Q: What does scalar-relativistic Hartree-Fock give for an isolated pair of neutral Mn and Ge atoms (lowest electronic state found, relative to the separate atoms) (remark: not checked against measurements)?
A: The pair interaction energy at an interatomic distance of 1.2 Å is 45.27 eV, the pair interaction energy at an interatomic distance of 1.3 Å is 30.09 eV, the pair interaction energy at an interatomic distance of 1.4 Å is 20.49 eV, the pair interaction energy at an interatomic distance of 1.5 Å is 14.21 eV, the pair interaction energy at an interatomic distance of 1.6 Å is 9.796 eV and the pair interaction energy at an interatomic distance of 1.8 Å is 4.126 eV.

Task: estimate the r2SCAN ΔSCF on r2SCAN+rVV10 geometries result for a surface O atom (bonded to 3 Ru, and to Al of the adsorbate; 0.1 Å above the adsorbate-free surface's top heavy atom) beside intact adsorbed AlMe2Cl on Ru(0001), with a quarter layer of O in hcp hollows (2×2) (coverage 0.99 per nm²) (remark: its lab check passed, but had no case like this).
Answer: O 1s core-level binding energy relative to EF (calibrated against one experimental peak) 530.64 eV